DFT results

Crystal & Space group & Functional & Result \\
\hline
MgGeTeO$_{6}$ & P312, No. 149 & SevenNet-l3i5 (machine-learned potential) & Voigt–Reuss–Hill shear modulus 61.18 GPa; Young's modulus (Voigt–Reuss–Hill average) 155.4 GPa; single-crystal elastic constant C11 264.0 GPa; single-crystal elastic constant C12 110.7 GPa; single-crystal elastic constant C13 46.93 GPa; single-crystal elastic constant C33 145.7 GPa \\
Cd$_{2}$Zn$_{2}$SSe$_{3}$ & P3m1, No. 156 & PET-OMAD-S (machine-learned potential) & Voigt–Reuss–Hill shear modulus 19.99 GPa; Young's modulus (Voigt–Reuss–Hill average) 53.76 GPa; single-crystal elastic constant C11 82.93 GPa; single-crystal elastic constant C12 44.86 GPa; single-crystal elastic constant C13 39.14 GPa; single-crystal elastic constant C33 108.2 GPa \\
Pt5Al & P4/mmm & PET-OMat-S (machine-learned potential) & Voigt–Reuss–Hill shear modulus 65.37 GPa; Young's modulus (Voigt–Reuss–Hill average) 178.5 GPa; single-crystal elastic constant C11 333.4 GPa; single-crystal elastic constant C12 135.4 GPa; single-crystal elastic constant C13 193.6 GPa; single-crystal elastic constant C33 274.4 GPa \\
Mg$_{2}$SiTe$_{4}$ & I$\bar{4}$2m, No. 121 & GGA-PBEsol & Voigt–Reuss–Hill shear modulus 8.46 GPa; Young's modulus (Voigt–Reuss–Hill average) 22.59 GPa; single-crystal elastic constant C11 37.32 GPa; single-crystal elastic constant C12 13.27 GPa; single-crystal elastic constant C13 20.63 GPa \\